Simulation summary

| formula | symmetry | system | functional | remark | result |
|---|---|---|---|---|---|
| interstitial B at the coincidence interface of IrAl(110) with O-terminated α-quartz SiO2(0001) | - | one solute atom per 1.27 nm², matched at 10:6 surface cells, rotated by 0°, SiO2 strained by 1.4% and -0.6% | GGA-PBEsol | not checked against measurements; an idealized interface, with no sites tried inside the SiO2; the partner has distorted | segregation energy from an interstitial site in bulk IrAl (negative if bound) (most stable site) -5.51 eV |
| oxygen vacancy with added fluorine near the interface between HfO2 and (001) silicon | - | 2.7 Å from the upper (001) face of Si, interface 1, into amorphous HfO2 | r2SCAN meta-GGA | one site in one model; a nearby site is lower; a lower state of another sort isn't counted; a lower structure may be missing; not checked against measurements | binding energy (positive if bound) relative to interstitial F 6.0 Å into the amorphous HfO2 (Fermi level at the VBM of Si) 1.69 eV; binding energy (positive if bound) relative to interstitial F 6.0 Å into the amorphous HfO2 (Fermi level at mid-gap of Si) 1.69 eV; binding energy (positive if bound) relative to interstitial F 6.0 Å into the amorphous HfO2 (Fermi level at the CBM of Si) 1.69 eV |
| zircon-type ZrSiO4 | - | Li-for-Si substitution | DD-RSH-CAM | - | distance from the Li atom to its nearest neighbour, O (charge 0) 1.76 Å; displacement of the Li atom from the lattice site (charge 0) 1.66 Å; distance from the Li atom to its nearest neighbour, O (charge -2) 1.78 Å; displacement of the Li atom from the lattice site (charge -2) 0.16 Å; distance from the Li atom to its nearest neighbour, O (charge -3) 1.81 Å; displacement of the Li atom from the lattice site (charge -3) 0.01 Å |
| AlN (000-1) face covered with adsorbed hydrogen | - | reaction GaCH3(g) + H* → GaH(CH3)* (insertion in a surface bond) at a surface N atom, H adatoms at 0.75 per surface atom, 1.00 nm² cell | RPBE//r²SCAN+rVV10 | not checked against measurements | activation barrier (from the adsorbed state) 1.05 eV; transition-state energy (relative to the separated reactants) 0.62 eV; reverse barrier 1.23 eV |
| slab model of the orthorhombic Pca21 ZrO2 (100) surface (free-standing, 6 cation layers) | - | polarization axis c, 1×2 in-plane supercell, no surface passivation, 2 Zr replaced by Dy plus 1 O vacancy per 51 Å², substitution one cation layer below the outermost | r²SCAN on r²SCAN+rVV10 geometries | the same calculation in r2SCAN+rVV10 missed its lab check; the doped film is only metastable; the doped film is only metastable with the dopants in the middle; includes a rearrangement of a face with the dopants in the middle | segregation energy from the film's middle (negative if favorable) -0.109 eV per Dy |
| LaAlO3 in the amorphous state | - | reaction Al-O + HCl → Al-Cl + H-O of one molecule with one Al-O bond, empty site before the molecule arrives, a chosen 1.79 Å Al–O bond whose attacked Al is bonded to 4 O and whose leaving O is bonded to 2 Al and 1 La at 93° and 126° to it | r²SCAN+rVV10 | a learned potential made the glass | Bader charge of the attacked Al 2.47 e; Bader charge of the leaving O -1.63 e |
| HCOOH* dissociation to HCOO* + H* on CO/Mo(110) with 7.1 CO species/nm² | - | lateral cell area: 1.12 nm² | optB88-vdW//rev-vdW-DF2 | the same calculation in rev-vdW-DF2 missed its lab check on clean surfaces' barriers; the layer rearranges into a higher form than its reference, and a lower one may exist; any barrier to entering the layer is left out | energy of the transition state relative to the gas-phase reactant -0.91 eV |
| CO2(ads) → CO(ads) + O(ads) on Ir(211) with a preadsorbed CO density of 9.1 nm⁻² | - | lateral cell area: 1.09 nm² | harmonic transition-state theory on RPBE//rev-vdW-DF2 | the reactant is unbound in this method, so this means little | log10 of the forward rate constant in s⁻¹ (200 °C) -8.9; log10 of the forward rate constant in s⁻¹ (300 °C) -5.5; log10 of the forward rate constant in s⁻¹ (400 °C) -3.1 |
| β-Si3N4 | P63/m | interstitial Rh, charge +1, spin 1, about S6 symmetry, nucleus: Si with 4 N at 1.71 to 1.76 Å, 2.81 Å from the atom with the most spin, mean of 6 alike | PBEsol on HSE06 geometries | the isotropic part lacks core polarization | isotropic ²⁹Si hyperfine coupling a 0.84 MHz; axial ²⁹Si hyperfine coupling b (A∥ = a + 2b) -0.52 MHz |
| amorphous SiOCN with 11% H (modelled as Si40O40N18C10H14) | - | reaction Si-N + HBr → Si-Br + H-N of one molecule with one Si-N bond, at one 1.69 Å bond picked for a low transition state, with the attacked Si bonded to 2 O and 2 N, and the leaving N to 1 H and 2 Si at angles of 117° and 135° to the bond | PBE0-D3(BJ) on r²SCAN+rVV10 geometries | not checked against measurements; the glass is a bond-switching model | energy of the molecule beside the bond before it reacts (relative to the free gas and the empty glass) -0.53 eV |
| Mg on the Ga site at the 180° domain boundary on the (11-20) plane in wurtzite GaN | - | armchair polarity inversion boundary, -1 charge state, one defect for every 114 Å² of boundary | HSE06 on r²SCAN+rVV10 geometries | not checked against measurements; uncorrected for its images' field, which can attract the wall | binding energy to the wall (positive if they attract) 0.026 eV; size of its energy difference between the two domains 0.000 eV |
| baddeleyite-type HfO2 | - | complex of interstitial H and an O interstitial, total spin moment of 1 μB in the -2 charge state and 0 μB in the -3 charge state, with a metastable structure in the -3 charge state | HISS | one charge is never the lowest (negative U); the pair isn't bound at some charges; one vibration describes it poorly; from an extrapolated curve; such barriers missed their lab check, and real ones can be far lower | classical capture barrier from the configuration-coordinate curves (electron capture at charge -2) 1.08 eV; Marcus capture barrier (electron capture at charge -2) 0.06 eV |
| a-InGaZnO (In:Ga:Zn = 2:3:1) | - | Ga atom (bonded to 4 O; 3.45 Å from the defect) at interstitial H (charge -1; as H on metal; nearest metals In at 2.0 Å, In at 2.0 Å, Ga at 2.6 Å, Zn at 3.2 Å and In at 3.3 Å) | r2SCAN meta-GGA | such values missed their lab check; a learned potential made the glass; usually not the lowest form at this charge | quadrupole coupling C_Q of ⁷¹Ga 9.6 MHz; field-gradient asymmetry η 0.74 |
| the gas-phase abstraction Ru(chd)(CO)3 + O → Ru(cyclo[CH2CHCHCHCHCH])(CO)3 + OH | - | chd: 1,3-cyclohexadiene | PBE0-D3(BJ)//ωB97X-D3(BJ) | the same calculation in ωB97M-V missed its lab check on transition metals' reaction enthalpies | reaction enthalpy at 298 K -70.0 kJ/mol |
| bixbyite In2O3 | Ia-3 | complex of a Zr-for-In substitution and interstitial F, charge +1, spin 1/2, on the In site with 6 O at a mean 2.19 Å, about C1 symmetry, nucleus: In with 6 O at 2.11 to 2.22 Å, 4.67 Å from the atom with the most spin | HSE06 hybrid DFT | a lower, rearranged state exists; the isotropic part lacks core polarization | isotropic ¹¹⁵In hyperfine coupling a -18.4 MHz; axial ¹¹⁵In hyperfine coupling b (A∥ = a + 2b) 1.03 MHz |
| an O vacancy holding one H in amorphous In-Al oxide (In:Al = 2:1) | - | mean over sites, Fermi level at the conduction band minimum, against ½O2 and ½H2 | HISS | a learned potential made the glass; not checked against measurements; some of its traps are shallow in r2SCAN, and may ionise in a larger cell; at some sites another trap is over 1 eV lower | formation energy (charge -1) 4.54 eV |
| O vacancy in amorphous In–Ga–Zn–O with a cation ratio In:Ga:Zn of 3:1:1 | - | realization no. 1 of the 168-atom cell | HSE06 (relaxed in HSE06) + transition-state theory with r²SCAN prefactors | a learned potential made the glass; not checked against measurements | log10 of the diffusivity's Arrhenius prefactor in cm²/s (charge +2, 100 to 400 °C) -0.5 |
| Cd-doped Ge (Fd-3m, 6.8×10²⁰ cm⁻³, 1.56 at.% substitutional Cd) | - | periodically doped with neutral impurities, r2SCAN cell parameters from before doping, excluding SOC, CB edge read at the L point | TASK on r²SCAN geometries | the same calculation in HSE06 missed its lab check; the band is ill-defined at some k-points; the Fermi level is uncertain | rise of the absorption edge 0.681 eV |
| the reaction SiH3N(CH3)2* → SiH2N(CH3)2* + H* on Si-terminated IrSi(011) (axes b < a < c) precovered with 19.1 Ir per nm² | - | 1.57 nm² cell | rev-vdW-DF2 | this method missed its lab check on clean surfaces' barriers; it may split as it lands; the saddle is mainly another motion than the bond's breaking | activation barrier from the adsorbed reactant 0.08 eV |
| free-standing Hf0.5Zr0.5O2 slab (parent phase: tetragonal P42/nmc, orientation: (100), cation layers: 8) | - | hkl for a 3.6 × 3.6 × 5.2 Å cell, Hf/Zr planes alternating, 1 × (O → 2 Cl) per face per 37 Å² | r²SCAN+rVV10 | not checked against measurements | change from the bulk in the spacing between cation layers 1 and 2 (counted from the surface, mean of both faces) -13.7 %; change from the bulk in the spacing between cation layers 2 and 3 (counted from the surface, mean of both faces) 8.3 %; change from the bulk in the spacing between cation layers 3 and 4 (counted from the surface, mean of both faces) -2.8 %; change from the bulk in the spacing between cation layers 4 and 5 (counted from the surface, mean of both faces) 2.0 % |
| reaction CH3* → CH2* + H* on Al-terminated γ-TiAl(110) precovered with 10.2 CH3 per nm² | - | lateral cell area: 1.37 nm² | harmonic transition-state theory on RPBE//rev-vdW-DF2 | the surface itself rearranges; the layer rearranges into a lower form than its reference; the layer has a lower arrangement that the search missed; counts from the reactant's rearranged layer; the top may be too high, as its layer is in a higher form than the reactant's; may include a further rebuilding of the surface | log10 of the forward rate constant in s⁻¹ (200 °C) 7.3; log10 of the forward rate constant in s⁻¹ (300 °C) 8.3; log10 of the forward rate constant in s⁻¹ (400 °C) 9.0; log10 of the backward rate constant in s⁻¹ (300 °C, per site at unit coverages) 1.0 |
| Ga-Zn-O in the amorphous phase (Ga:Zn at. ratio 1:2) | - | Ga atom (with a share of the trapped electrons; neighbours O at 1.87, 1.91 and 1.98 Å; nearest metal Zn at 2.37 Å; 2.91 Å from the defect) at interstitial H (charge -1; as a hydroxyl; nearest metals Zn at 2.3 Å, Zn at 2.4 Å, Zn at 2.4 Å, Zn at 2.7 Å and Ga at 2.9 Å) | LAK ΔSCF on r²SCAN geometries | not checked against measurements; a learned potential made the glass; it may ionize in a larger cell; metals trap two of the electrons, and in HSE06 such forms are almost never as stable as charge +1; includes a lasting rearrangement of the glass; without the cell's charged background, about 0.2 eV higher per unit of positive charge | core-level Ga 2p binding-energy shift (relative to its element's mean in the defect-free film) -0.92 eV |
| reaction of adsorbed HfBr4 with adsorbed H to form adsorbed HfBr3 and HBr on the Si-terminated (210) surface of HfSi (lattice constants b < c < a) | - | - | harmonic transition-state theory on r²SCAN+rVV10//rev-vdW-DF2 | the same calculation in rev-vdW-DF2 missed its lab check on barriers; the saddle is only one stage's, and another may be higher; DFT didn't follow the whole path | log10 of the forward rate constant in s⁻¹ (200 °C, per site at unit coverages) -8.3; log10 of the forward rate constant in s⁻¹ (300 °C, per site at unit coverages) -4.5; log10 of the forward rate constant in s⁻¹ (400 °C, per site at unit coverages) -1.8; log10 of the backward rate constant in s⁻¹ (300 °C, per site at unit coverages) 7.3 |
| clean Cu(100) | - | ordered monolayer of the carboxylic acid C8H8O2 (R-COOH → RCOO* + ½ H2, R = benzyl), 4.51 molecules/nm², 2 per cell | BEEF-vdW on rev-vdW-DF2 geometries | this kind of calculation missed its lab check; such changes were mostly too negative | change in work function on coating -0.47 eV |